Formula  Case  Functional  Remark  Isotropic hf interaction constant a of ⁶⁹Ga [MHz]  ⁶⁹Ga anisotropic hyperfine parameter b (A∥ = a + 2b) [MHz]
cubic gallium monoarsenide  O-for-As substitution complexed with a N-for-As substitution, charge 0, spin 1/2, about Cs symmetry, nucleus: Ga with 1 N at 2.03 Å and 3 As at 2.48 to 2.50 Å, 3.38 Å from the atom with the most spin  r2SCAN on HSE06 geometries  this charge is never the stable one; the isotropic part lacks core polarization; in a test radical the isotropic part was over 25% off the all-electron value  86.0  4.60